DFT results

According to PBEsol on r²SCAN geometries, Hf at an Ru site in a-Ru<sub>50</sub>Zr<sub>50</sub> (mean over sites) (remark: not checked against measurements; a learned potential made the glass; only 2 sites gave a value; sites were chosen for an easy hop of the host's atom) has a migration energy for exchange with a neighbouring Ru vacancy of 0.86 eV. At the DFT (r2SCAN) level, Mg on Ru's site in amorphous Ru72B28 (mean over sites) (remark: not checked against measurements; a learned potential made the glass; only 1 site gave a value; sites were chosen for an easy hop of the host's atom) shows a migration energy for exchange with a neighbouring Ru vacancy of 0.34 eV.